an O vacancy near the interface of amorphous Al2O3 on SnO(001), 2.6 Å into the amorphous Al2O3 from interface 2, at a site bonded to 3 Al
functional: TASK
remark: one site in one model; one charge is only metastable; the same calculation in HSE06 missed its lab check
transition level above valence band of SnO (+1/0): -0.38 eV